With r2SCAN+rVV10, we obtain for (Mg, Sb) co-doped anatase TiO2 (1 Mg_Ti + 2 Sb_Ti in 8 f.u.) (stress-free, lowest-energy arrangement identified) (remark: this method missed its lab check; these methods wrongly put other TiO2 phases below rutile) an energy difference ΔE relative to the rutile structure of 106.5 meV per formula unit.

Calculations on Ti on Si's site in Si2N2O (Cmc21) (charge -1, spin 1/2, about C1 symmetry, nucleus: N with 2 Si at 1.67 Å and 1 Ti at 1.97 Å, 1.97 Å from the atom with the most spin) with DD-PBE0 on HSE06 geometries yield an isotropic hyperfine parameter A_iso of ¹⁴N of -5.18 MHz, a dipolar hyperfine coupling T of ¹⁴N (A∥ = A_iso + 2T) of 0.87 MHz, a ¹⁴N nuclear quadrupole coupling constant of 1.15 MHz and a Voronoi spin population of the atom of 0.024 electrons.

With PBEsol ΔSCF on r2SCAN+rVV10 geometries, we obtain for a Cl atom (bonded to Ga of the surface) of reacted Si2Cl6 (split into Cl5Si2 (on O and Zn) and Cl (on Ga)) on bare non-crystalline InGaZnO4 (coverage = 0.86/nm2) (remark: its lab check passed, but had no case like this; one small patch, and a learned potential made the glass; other products may be lower) a Cl 2p3/2 core-level binding energy (CLBE, from the surface's pre-adsorption vacuum level, aligned to one measured peak) of 204.64 eV.

Calculations on As on C's site in C (Fd-3m) (in its lowest form at each charge) with DD-r2SCAN yield a (+/0) thermodynamic transition level above the valence band edge of 5.31 eV, a ∂(ε(+1/0) − E_VBM)/∂P of 5 meV/GPa and a pressure coefficient of the energy separation from the (+1/0) level up to the CBM of 1 meV/GPa.

Calculations on oxygen-vacancy–fluorine complex near the amorphous SiO2/amorphous InGaZnO4 interface (model no. 2) (a-InGaZnO4 side of interface 1, d = 2.3 Å) with r2SCAN meta-GGA (remark: one site in one model; shallow levels aren't counted) yield a charge state stable throughout the band gap of amorphous InGaZnO4 of 1 e.

With ωB97X-D3(BJ), we obtain for gaseous Al(CH3)2 a dipole moment of 0.54 D.

With r2SCAN+rVV10//rev-vdW-DF2, we obtain for adsorbed CCC on Al/Co-terminated CoAl(110) (remark: the same calculation in rev-vdW-DF2 missed its lab check; the energy of spin polarization is rev-vdW-DF2's; the program warned about an electronic state; the slab's lower magnetic state isn't used) a reaction energy of formation from gaseous CH4 and gaseous H2 of 5.37 eV.

With r2SCAN on r2SCAN+rVV10 geometries, we obtain for an F atom (in F5W; bonded to W, and to Zn of the surface) of the adsorbed product of the step O-H* + WF6 → O-WF5* + HF on hydroxylated wurtzite ZnO(0001) (5.6 bridging OH/nm²) (coverage = 0.92/nm2) (remark: the slab has an unscreened polarization field; the product may have lower forms) a Bader atomic charge q(F) in the electronic ground state of -0.73 e, a q_Bader(F) with the core hole (hole charge included) of -0.03 e and an increase in the adsorbate's Bader electron population with the core hole (an overestimate of the charge transfer) of 0.20.

With CCSD(T)//ωB97X-D3(BJ), we obtain for the gas-phase dissociation TeH(CF3) → TeH + CF3 (remark: not checked against measurements) a bond dissociation energy D_0 of 2.15 eV.

Calculations on CH3OO(g) dissociating to O2(g) and CH3(g) (parent molecule: methylperoxyl radical) with ωB97M-V//ωB97X-D3(BJ) (remark: not checked against measurements) yield a bond dissociation energy D_0 of 1.35 eV.

Calculations on thermally activated ALD of IrSi using Ir(C5H5)(C2H4)2/SiH2Cl2 cycles on IrSi(011) terminated by silicon (cell edges b < a < c) (doses: 10 Pa for 2 s then 100 Pa for 10 s, with 5 s purges) with a mean-field microkinetic model on rev-vdW-DF2 (worse than guessing on published processes) (remark: this model missed its lab check; growth from the precursor alone may be false; the model has no sink for the precursor's carbon, so any that stays limits growth; some by-products' volatility is assumed; rests on which adsorbates are assumed to crowd each other; the precursor may go on decomposing, so the real window may end far lower; the film may be impure) yield an onset temperature of the ALD window in a scan from 50 to 400 °C of 375 °C.

Calculations on a C atom (bonded to 3 H and Al) of intact adsorbed AlMe3 on O-precovered Ru(0001) (0.25 ML, hcp sites, 2×2) (coverage = 0.99/nm2) with r2SCAN on r2SCAN+rVV10 geometries (remark: partly dissociated, with a bond stretched by over 18%; at best metastable, as a reacted form is lower) yield a Bader atomic charge q(C) in the electronic ground state of -0.69 e, a q_Bader(C) with the core hole (hole charge included) of -1.34 e and an increase in the adsorbate's Bader electron population with the core hole (an overestimate of the charge transfer) of 0.46.